[r2SCAN on PBEsol geometries] TaC [Fm-3m], randomly placed Si atoms on Ta sites, 2.9 per 100 lattice sites, or 6% of the Ta sites: estimated relative weight of Ta states in the Fermi-level PDOS = 82 %, estimated relative weight of C states in the Fermi-level PDOS = 16 %, estimated relative weight of Si states in the Fermi-level PDOS = 2 %
[r2SCAN on PBEsol geometries] Mo65C35 with an amorphous structure, amorphized by a melt-quench cycle (remark: some light atoms bonded to each other; a learned potential made the glass): rough Mo-derived fraction of the atom-projected DOS at the Fermi level = 95 %, rough C-derived fraction of the atom-projected DOS at the Fermi level = 5 %
[r2SCAN on PBEsol geometries] MoSi2 [I4/mmm], randomly placed Si atoms on Mo sites, 5.8 per 100 lattice sites, or 17% of the Mo sites: estimated relative weight of Mo states in the Fermi-level PDOS = 64 %, estimated relative weight of Si states in the Fermi-level PDOS = 36 %
[r2SCAN on PBEsol geometries] Ir65B35 with an amorphous structure, amorphized by a melt-quench cycle (remark: a learned potential made the glass): rough Ir-derived fraction of the atom-projected DOS at the Fermi level = 97 %, rough B-derived fraction of the atom-projected DOS at the Fermi level = 3 %
[r2SCAN on PBEsol geometries] WC [P-6m2, no. 187], randomly placed H atoms on C sites, defect-to-lattice-site ratio 2.9:100, corresponding to 6% of the carbon positions: estimated relative weight of W states in the Fermi-level PDOS = 94 %, estimated relative weight of C states in the Fermi-level PDOS = 6 %, estimated relative weight of H states in the Fermi-level PDOS = 0.0 %
[r2SCAN on PBEsol geometries] TaSi2 [P6222, no. 180], randomly placed interstitial O atoms, c = 12.2/100 per lattice site (remark: the interstitials may not be on their most stable site): estimated relative weight of Ta states in the Fermi-level PDOS = 80 %, estimated relative weight of Si states in the Fermi-level PDOS = 16 %, estimated relative weight of O states in the Fermi-level PDOS = 4 %
[r2SCAN on PBEsol geometries] NiSi [Pnma, no. 62], antisite disorder, LRO parameter 0.90, ordered = 1, random = 0: estimated relative weight of Ni states in the Fermi-level PDOS = 82 %, estimated relative weight of Si states in the Fermi-level PDOS = 18 %
[r2SCAN on PBEsol geometries] TiSi2 [Cmcm], randomly placed interstitial O atoms, 12.1 per 100 lattice sites (remark: a cell changed shape, which a film might not allow): estimated relative weight of Ti states in the Fermi-level PDOS = 77 %, estimated relative weight of Si states in the Fermi-level PDOS = 20 %, estimated relative weight of O states in the Fermi-level PDOS = 3 %
[r2SCAN on PBEsol geometries] Ta [Im-3m, no. 229], randomly placed interstitial N atoms, c = 6.0/100 per lattice site: estimated relative weight of Ta states in the Fermi-level PDOS = 100 %, estimated relative weight of N states in the Fermi-level PDOS = 0.0 %
[r2SCAN on PBEsol geometries] Ta2N [P-3m1], randomly placed N vacancies, 3.0 per 100 lattice sites, or 9% of the N sites: estimated relative weight of Ta states in the Fermi-level PDOS = 96 %, estimated relative weight of N states in the Fermi-level PDOS = 4 %
[r2SCAN on PBEsol geometries] Al5Mo [R-3c, no. 167], randomly placed Al atoms on Mo sites, defect-to-lattice-site ratio 6.2:100, corresponding to 38% of the molybdenum positions: estimated relative weight of Al states in the Fermi-level PDOS = 44 %, estimated relative weight of Mo states in the Fermi-level PDOS = 56 %
[r2SCAN on PBEsol geometries] Hf2Si [I4/mcm, no. 140], randomly placed Si atoms on Hf sites, defect-to-lattice-site ratio 6.2:100, corresponding to 9% of the hafnium positions: estimated relative weight of Hf states in the Fermi-level PDOS = 92 %, estimated relative weight of Si states in the Fermi-level PDOS = 8 %
[r2SCAN on PBEsol geometries] RuAl [Pm-3m], randomly placed interstitial H atoms, 11.8 per 100 lattice sites: estimated relative weight of Ru states in the Fermi-level PDOS = 100 %, estimated relative weight of Al states in the Fermi-level PDOS = 0.0 %, estimated relative weight of H states in the Fermi-level PDOS = 0.0 %
[r2SCAN on PBEsol geometries] TaN [Fm-3m, no. 225], randomly placed Al atoms on Ta sites, defect-to-lattice-site ratio 12.0:100, corresponding to 24% of the tantalum positions (remark: the perfect host distorts too): estimated relative weight of Ta states in the Fermi-level PDOS = 84 %, estimated relative weight of N states in the Fermi-level PDOS = 15 %, estimated relative weight of Al states in the Fermi-level PDOS = 1 %
[r2SCAN on PBEsol geometries] Ti [P63/mmc, no. 194], randomly placed interstitial O atoms, c = 12.0/100 per lattice site: estimated relative weight of Ti states in the Fermi-level PDOS = 100 %, estimated relative weight of O states in the Fermi-level PDOS = 0.0 %
[r2SCAN on PBEsol geometries] Al3Nb [I4/mmm], randomly placed Al vacancies, D022 structure, 12.0 per 100 lattice sites, or 16% of the Al sites (remark: the lattice partly rebuilt itself on relaxing; a cell changed shape, which a film might not allow; not fully relaxed): estimated relative weight of Al states in the Fermi-level PDOS = 10 %, estimated relative weight of Nb states in the Fermi-level PDOS = 90 %
[r2SCAN on PBEsol geometries] Ru80O20 with an amorphous structure, amorphized by a melt-quench cycle (remark: a learned potential made the glass): rough Ru-derived fraction of the atom-projected DOS at the Fermi level = 96 %, rough O-derived fraction of the atom-projected DOS at the Fermi level = 4 %
[r2SCAN on PBEsol geometries] HfN [Fm-3m, no. 225], randomly placed Hf vacancies, defect-to-lattice-site ratio 2.9:100, corresponding to 6% of the hafnium positions: estimated relative weight of Hf states in the Fermi-level PDOS = 82 %, estimated relative weight of N states in the Fermi-level PDOS = 18 %
[r2SCAN on PBEsol geometries] CoSi [P213, no. 198], randomly placed interstitial C atoms, c = 3.1/100 per lattice site (remark: the interstitials may not be on their most stable site): estimated relative weight of Co states in the Fermi-level PDOS = 92 %, estimated relative weight of Si states in the Fermi-level PDOS = 6 %, estimated relative weight of C states in the Fermi-level PDOS = 2 %
[r2SCAN on PBEsol geometries] PdSi [Pnma, no. 62], randomly placed Si atoms on Pd sites, defect-to-lattice-site ratio 6.2:100, corresponding to 12% of the palladium positions (remark: a cell changed shape, which a film might not allow): estimated relative weight of Si states in the Fermi-level PDOS = 33 %, estimated relative weight of Pd states in the Fermi-level PDOS = 67 %
[r2SCAN on PBEsol geometries] Al4Ca with an amorphous structure, amorphized by a melt-quench cycle (remark: a learned potential made the glass): rough Al-derived fraction of the atom-projected DOS at the Fermi level = 70 %, rough Ca-derived fraction of the atom-projected DOS at the Fermi level = 30 %
[r2SCAN on PBEsol geometries] CoSi2 [Fm-3m, no. 225], randomly placed Co vacancies, defect-to-lattice-site ratio 2.9:100, corresponding to 9% of the cobalt positions: estimated relative weight of Co states in the Fermi-level PDOS = 75 %, estimated relative weight of Si states in the Fermi-level PDOS = 25 %
[r2SCAN on PBEsol geometries] Al3Ti [I4/mmm, no. 139], randomly placed Ti atoms on Al sites, D0₂₂ structure, 6.2 defects per 100 lattice sites, i.e. 8% of the Al sublattice: estimated relative weight of Ti states in the Fermi-level PDOS = 92 %, estimated relative weight of Al states in the Fermi-level PDOS = 8 %
[r2SCAN on PBEsol geometries] RhAl [Pm-3m, no. 221], randomly placed interstitial H atoms, c = 6.1/100 per lattice site: estimated relative weight of Rh states in the Fermi-level PDOS = 95 %, estimated relative weight of Al states in the Fermi-level PDOS = 5 %, estimated relative weight of H states in the Fermi-level PDOS = 0.0 %
[r2SCAN on PBEsol geometries] ScAl with an amorphous structure, amorphized by a melt-quench cycle (remark: not fully relaxed; a learned potential made the glass): rough Sc-derived fraction of the atom-projected DOS at the Fermi level = 91 %, rough Al-derived fraction of the atom-projected DOS at the Fermi level = 9 %
[r2SCAN on PBEsol geometries] Mo [Im-3m, no. 229], randomly placed interstitial N atoms, c = 12.0/100 per lattice site: estimated relative weight of Mo states in the Fermi-level PDOS = 99 %, estimated relative weight of N states in the Fermi-level PDOS = 1 %
[DFT-PBEsol] amorphous Co80Si20, melt-quenched, begun with parallel moments (remark: a learned potential made the glass): rough Co-derived fraction of the atom-projected DOS at the Fermi level = 99 %, rough Si-derived fraction of the atom-projected DOS at the Fermi level = 1 %
[r2SCAN on PBEsol geometries] ZrN [Fm-3m, no. 225], randomly placed N vacancies, defect-to-lattice-site ratio 2.9:100, corresponding to 6% of the nitrogen positions: estimated relative weight of Zr states in the Fermi-level PDOS = 84 %, estimated relative weight of N states in the Fermi-level PDOS = 16 %
[r2SCAN on PBEsol geometries] Al8Mo3 [C2/m, no. 12], randomly placed Al atoms on Mo sites, defect-to-lattice-site ratio 6.1:100, corresponding to 22% of the molybdenum positions: estimated relative weight of Al states in the Fermi-level PDOS = 23 %, estimated relative weight of Mo states in the Fermi-level PDOS = 77 %
[r2SCAN on PBEsol geometries] AuAl2 [Fm-3m, no. 225], randomly placed Au vacancies, defect-to-lattice-site ratio 5.8:100, corresponding to 17% of the gold positions (remark: many defects may have changed form on relaxing): estimated relative weight of Al states in the Fermi-level PDOS = 45 %, estimated relative weight of Au states in the Fermi-level PDOS = 55 %
[r2SCAN on PBEsol geometries] Al3Ni [Pnma, no. 62], randomly placed Ni atoms on Al sites, defect-to-lattice-site ratio 6.2:100, corresponding to 8% of the aluminum positions (remark: the lattice partly rebuilt itself on relaxing; a cell changed shape, which a film might not allow): estimated relative weight of Al states in the Fermi-level PDOS = 25 %, estimated relative weight of Ni states in the Fermi-level PDOS = 75 %
[r2SCAN on PBEsol geometries] Cu [Fm-3m], randomly placed interstitial H atoms, 5.8 per 100 lattice sites: estimated relative weight of Cu states in the Fermi-level PDOS = 100 %, estimated relative weight of H states in the Fermi-level PDOS = 0.0 %